Calculated properties

Calculations on an O atom (bonded to 1 In, 1 Ga and 1 Zn at 1.82 to 2.11 Å) in a-InGaZnO4 obtained at a quenching rate of 3 K ps⁻¹ (defect-free, quenched sample 4) with r²SCAN (remark: such values missed their lab check; a learned potential made the glass; the sign means little, as η is near 1) yield a nuclear quadrupole coupling constant C_Q of ¹⁷O of 3.86 MHz and an electric field gradient asymmetry parameter of 0.92.
With r2SCAN+rVV10, we obtain for a full inhibitor layer of hexamethyldisilazane (bound by SiMe3(NHSiMe3) → Si2C6H18N* + ½ H2) on bare Cu(111) slab (1.48 nm² cell, 2.7 molecules per nm²) (remark: the full layer is unfavourable at 200 °C and 100 Pa; this layer may not form) a mean C-Cu bond length to the surface of 2.22 Å, a mean charge of a molecule's largest adsorbed fragment from Bader analysis of -0.38 e and a Δμ per cell vs. the uninhibited surface (positive for positive end outward) of 0.97 e Å.
With HSE06+D3(BJ), we obtain for an S vacancy with added 2 F near the interface of amorphous SiO2 on monolayer MoS2 (1.5 Å into the monolayer MoS2 from interface 1) (remark: one site in one model; not checked against measurements) a binding energy (positive if bound) relative to 2 separate atoms of interstitial F 0.3 Å into the amorphous SiO2 (Fermi level at the VBM of monolayer MoS2) of 2.48 eV.
With r²SCAN, we obtain for a vacant N site near the interface of SiO2 on both polar faces of GaN (3.9 Å into the GaN from interface 1, the Ga face, (0001), of GaN against SiO2, at a site bonded to 4 Ga) (remark: one site in one model; a metastable level in HSE06; not converged with the cell's size; the same calculation in HSE06 missed its lab check) an Et − Ev (+3/+2), GaN of 0.00 eV.
With r2SCAN molecular dynamics, we obtain for one impact of a neutral 6.8 eV Xe atom on bare Pt(111) (incident at 45° from the normal, on a line that passes 1.72 Å from Pt at the top and 1.99 Å from Pt at the top, slab at 0 K, depths below the host's highest atom, negative above it) (remark: one trajectory, not a mean) a potential energy gain after 135.2 fs of 1.61 eV, a potential energy gain after 187.8 fs of 1.42 eV, a potential energy gain after 237.7 fs of 1.32 eV, a potential energy gain after 287.2 fs of 1.08 eV, a potential energy gain after 336.8 fs of 0.79 eV and a potential energy gain after 380.7 fs of 0.85 eV.
Calculations on the reaction SiCl2(g) + Cl* → SiCl3* (insertion in a surface bond) at a surface Si atom on chlorine-covered silicon (001)-2×1 surface with its in-plane lattice parameter changed by −1.5% (2.29 nm² cell) with rev-vdW-DF2//r2SCAN+rVV10 (remark: not checked against measurements) yield an E_ads before reaction (negative = bound) of -0.26 eV and a reaction energy relative to the separated reactants of -1.20 eV.
With transition-state theory on rev-vdW-DF2//r2SCAN+rVV10, we obtain for bis(tert-butylimido)bis(dimethylamido)molybdenum adsorbed on a full inhibitor layer of trimethoxy(propyl)silane (bound by Si(nPr)(OMe)3 → SiC5H13O2* + CH2O* + ½ H2; 2.0 per nm²) on bare W(110) (1.48 nm² cell, gas at 10 Pa) (remark: not checked against measurements; with estimated vibrations) a log10 θeq of the intact molecule at 250 °C, neglecting reactions of -9.4.
Calculations on a Zn atom (bonded to 5 O; 3.71 Å from the defect) at an O vacancy holding one H (charge -1; as H on metal; the missing O was bonded to 2 Ga and 1 Zn; nearest metals Ga at 1.8 Å, Zn at 1.9 Å, Ga at 2.7 Å, Ga at 3.1 Å and Ga at 3.4 Å) in amorphous In-Ga-Zn-O (In:Ga:Zn = 1:1:4) with r²SCAN (remark: not checked against measurements; a learned potential made the glass; it may ionize in a larger cell; metals trap two of the electrons, and in HSE06 such forms are almost never as stable as charge +1; without the cell's charged background, about 0.2 eV higher per unit of positive charge; with the core hole its sign may differ) yield an initial-state ΔBE(Zn 1s) vs. the Zn mean in the defect-free film of -0.47 eV and a Zn 1s binding energy shift in the initial-state approximation, relative to the same atom without the defect of 0.11 eV.
With PBEsol, we obtain for rock-salt NbC (Fm-3m) (r2SCAN structure) a G/A (ballistic) across (001) of 0.921 ×10¹⁵ S/m², a G/A (ballistic) across (110) of 1.05 ×10¹⁵ S/m² and a G/A (ballistic) across (111) of 1.10 ×10¹⁵ S/m².
Calculations on NbCl5 on amorphous SiO2 with 4.1 OH/nm² (coverage 0.69 per nm², intact) with RPBE-D3//r2SCAN+rVV10 (remark: the same calculation in r2SCAN+rVV10 missed its lab check; one small patch, and a learned potential made the glass; the surface is metastable, as it has a lower form) yield an Ead (negative values indicate attraction to the surface) of -0.86 eV.
Calculations on the reaction Mo(CO)6 → Mo(CO)5* + CO* at a full inhibitor layer of 1,3-dimethylimidazol-2-ylidene (bound by IMe → C5H7N2* + ½ H2; 2.6 per nm²) on bare Mo(110) slab (1.54 nm² cell) with rev-vdW-DF2//r2SCAN+rVV10 (remark: not checked against measurements; an unconfirmed saddle; the inhibitors move aside, over an unknown barrier) yield a saddle-point energy relative to the isolated reactants of 1.18 eV, a reaction barrier from the adsorbed state of 1.63 eV and a shift of the transition-state energy by the inhibitor, inhibited less uninhibited surface, each at its best site of 5.80 eV.
With r2SCAN+rVV10, we obtain for single Pt atom on free-standing graphene with a C monovacancy whose 3 edge atoms are substituted by N (remark: not checked against measurements; assumes that the spin changes freely) a through-plane migration barrier across the sheet from the landing site of 2.38 eV.
Calculations on monoclinic (P21/c) Hf0.5Zr0.5O2 with Ti on 6.25% of the cation sites (clamped to the polar phase's (111) plane at -2% biaxial strain, in its own lowest orientation, one quasi-random Hf15Zr15Ti2O64 cell) with LDA (remark: not checked against measurements; the monoclinic phase is strongly distorted) yield an energy referenced to the polar Pca21 film of 8.6 meV per formula unit.
Calculations on RuO(CH2CHCHCH2)* → Ru(CH2CHCHCH2)* + O* on Ru(0001) with harmonic transition-state theory on r2SCAN+rVV10//rev-vdW-DF2 (remark: the same calculation in rev-vdW-DF2 missed its lab check on barriers) yield a log10(kf/s⁻¹) at 200 °C of 9.9, a log10(kf/s⁻¹) at 300 °C of 10.4, a log10(kf/s⁻¹) at 400 °C of 10.8 and a log₁₀(k_−1/s⁻¹), reverse step, per site with θ = 1 for each reacting adsorbate, T = 300 °C of 7.7.
Calculations on the reaction N-H* + HfCp(NMe2)3 → N-Hf(C5H5)(NMe2)2* + HNMe2 (HfCp(NMe2)3 = (cyclopentadienyl)tris(dimethylamido)hafnium) at a full inhibitor layer of benzotriazole (bound by benzotriazole + NH2* → C6H4N3* + NH3; 3.4 per nm²) on amorphous Si3N4 with 4.3 NH2 and 4.3 NH per nm² (1.16 nm² cell, gas at 10 Pa) with transition-state theory on HSE06-D3(BJ)//r2SCAN+rVV10 (remark: not checked against measurements; from a constrained structure, not a true saddle; its edge-sharing tetrahedra may be unusually reactive; one patch of a glass that a learned potential made; the slab has a lower form; with estimated vibrations) yield a log10 of the first-order rate constant for reaction of the adsorbed species, in s⁻¹, at 250 °C of -44.2.
Calculations on the gas-phase reaction InH2(SH) → InH2 + SH with a collision-limit estimate on CCSD(T)//PBE0-D3(BJ) (remark: not checked against measurements) yield a log10(k∞,max/s⁻¹) at 200 °C of -19.2, a log10(k∞,max/s⁻¹) at 300 °C of -12.9 and a log10(k∞,max/s⁻¹) at 400 °C of -8.5.